crystal, system, functional, remark, result
bare TiN(100), "reaction Mo(CO)6 → Mo(CO)5* + CO* at a full inhibitor layer of benzenethiol (bound by PhSH → C6H5S* + ½ H2; 2.8 per nm²), less one molecule per cell,, 1.78 nm² cell, gas at 10 Pa", transition-state theory on rev-vdW-DF2//r²SCAN+rVV10, "not checked against measurements; its electronic state is in doubt; the inhibitors move aside, over an unknown barrier; the product can fall back, so it assumes a further step that takes 1 s; with estimated vibrations", "log10 of the net rate per site in s⁻¹, ignoring competing reactions (150 °C) -7.9; log10 of the net rate per site in s⁻¹, ignoring competing reactions (250 °C) -9.4; log10 of the net rate per site in s⁻¹, ignoring competing reactions (350 °C) -10.4"
a-HfO2 with an OH site density of 6.7 sites/nm², "reaction Hf(NMe2)4 → HfC8H24N4(H)* (in which the surface's O-H bond parts, with what it took from the surface in brackets; Hf(NMe2)4 = tetrakis(dimethylamido)hafnium) at a full inhibitor layer of octylphosphonic acid (bound by OctPO3H2 + OH* → PC8H17O3* + H* + H2O; 5.0 per nm²), less one molecule per cell,, lateral cell area 1.19 nm², under 10 Pa of gas", transition-state theory on ωB97M-V//r²SCAN+rVV10, "not checked against measurements; from a constrained structure, not a true saddle; one patch of a glass that a learned potential made; the final products' energy is unknown; the reference layer relaxed to a lower form; with estimated vibrations", "log10 of the net rate per site in s⁻¹, ignoring competing reactions (150 °C) -37.2; log10 of the net rate per site in s⁻¹, ignoring competing reactions (250 °C) -31.1; log10 of the net rate per site in s⁻¹, ignoring competing reactions (350 °C) -27.0"
bare W(110), "dimethylbis(methylcyclopentadienyl)hafnium adsorbed on a full inhibitor layer of acetylacetone (enol) (bound by Hacac → C5H7O2* + ½ H2; 2.7 per nm²), less one molecule per cell,, 1.48 nm² cell", transition-state theory on rev-vdW-DF2//r²SCAN+rVV10, not checked against measurements; with estimated vibrations, Arrhenius activation energy of molecular desorption (250 °C) 1.53 eV; log10 of the rate constant of molecular desorption in s⁻¹ (150 °C) 1.9; log10 of the rate constant of molecular desorption in s⁻¹ (250 °C) 5.4; log10 of the rate constant of molecular desorption in s⁻¹ (350 °C) 7.7
Ru(0001) with O adatoms occupying 25% of the hcp hollow sites in a (2×2) array, "reaction Ru(EtCp)2 → C14H17Ru* + H* (by C-H scission, on the surface's metal atoms; Ru(EtCp)2 = bis(ethylcyclopentadienyl)ruthenium) at a full inhibitor layer of aniline (bound by aniline → C6H6N* + ½ H2; 4.0 per nm²), less one molecule per cell,, lateral cell area 1.76 nm², under 10 Pa of gas", transition-state theory on optB88-vdW//r²SCAN+rVV10, not checked against measurements; with estimated vibrations, Arrhenius activation energy of the reaction from the adsorbed state (250 °C) 1.07 eV; log10 of the rate constant of the reaction from the adsorbed state in s⁻¹ (250 °C) 3.7; log10 of the reverse rate constant in s⁻¹ (250 °C) 12.3; log10 of the reaction probability per collision (250 °C) -5.3